Calculated properties

[AM05] zinc-blende BeO, +2% equibiaxial strain in (110): computed smallest valence-to-conduction band gap at the same k-point = 7.103 eV [experimental value: unstrained BeO (P63mc): band gap 10.6 eV]
[PBEsol] ordered Sc0.8Al0.2N (space group Immm): heat of formation = -1.88 eV atom⁻¹
[r2SCAN+D3(BJ)] Sn3S2Se4 (space group Cm): harmonic average of the effective mass of holes over crystal directions = 0.476 m0
[r²SCAN] Al2GaInSbAs3 (space group Cm): S-wave velocity of the polycrystalline material = 2.373 km/s, Debye temperature from elastic wave velocities = 286.4 K
[LDA] PdZnIn4 (space group P4/mmm): computed bandgap energy = 0.00 eV
[PBEsol] RuSc2Mg3 (space group P4/mmm): C33 = 57.64 GPa, C44 = 49.07 GPa, directionally averaged bare plasma frequency = 4.896 eV, free-carrier plasma energy in the ab plane = 4.806 eV, Drude plasma energy ħω_p along the c axis = 5.071 eV, directionally averaged resistivity–mean free path product = 14.08 10⁻¹⁶ Ω m²
[PET-OMat-S (machine-learned potential)] AlFeGe (space group P4/nmm): heat of formation = -0.24 eV atom⁻¹
[BEEF-vdW] GaIn4AsP4 (space group R3m) (remark: doubtful: it includes the strain energy of another functional's geometry): heat of formation = -0.22 eV atom⁻¹
[r²SCAN] CuAg3 (space group P63/mmc), cell parameters taken from Pt3Cu: computed bandgap energy = 0.00 eV
[HSE06] PdCaO3 (space group P63mc) (remark: doubtful): conduction-band effective mass = 2.80 m0
[r²SCAN] AlZnPdRh (space group P4mm), under 3 GPa pressure (remark: without LO-TO splitting): highest phonon wavenumber at q = 0 (without LO–TO splitting) = 341 1/cm
[PET-OMat-S (machine-learned potential)] Y4CNS2 (space group P2/m): heat of formation = -1.66 eV atom⁻¹
[MGGAC] SnZnBeSiP4 (space group I-4): conduction-band effective mass = 0.33 m0
[r²SCAN] AgAlSe2 (space group R-3m), on the lattice of AgAlS2: mean nearest-neighbour (NN) spacing = 2.354 angstrom, ⟨dNN⟩ (Se site, 4-fold coordination) = 2.401 angstrom
[PBEsol] ordered Hf1.5Ti0.5Pd (space group P4mm): volume per atom = 18.0 Å^3/atom
[BEEF-vdW] BaPdH2 (space group R-3m): volume per atom = 21.1 Å^3/atom